{"compound": "isolated Co adatom at the B-type step (triangular microfacet) on Au(111)", "method": "transition-state theory on r2SCAN+rVV10", "remark": "this method missed its lab check on barriers", "Γ_hop per path on the terrace at 25 °C [s⁻¹]": 3.3e+10, "Γ_hop per path on the terrace at 100 °C [s⁻¹]": 7.2e+10}
{"compound": "C", "space_group": "Fd-3m", "system": "Mg on C's site next to O on C's site, charge +1, spin 3/2, about Cs symmetry, nucleus: C with 3 C at 1.50 to 1.51 Å and 1 Mg at 2.04 Å, 4.27 Å from the atom with the most spin", "method": "PBEsol on HSE06 geometries", "remark": "the ground state is unsure", "isotropic ¹³C hyperfine coupling constant [MHz]": 28.1, "anisotropic ¹³C HFC A_aniso (A∥ = A_iso + 2A_aniso) [MHz]": 12.8, "net unpaired spin inside the atomic Voronoi polyhedron [electrons]": 0.340}